Simulation summary

According to rMS-RPBEl, Sr2ZnO3 (P-3m1) has a calculated band gap of 2.53 eV. According to HSE, PbMoF6 (P312) (under uniaxial strain of +3% in the [0001] direction) has a calculated band gap of 2.09 eV.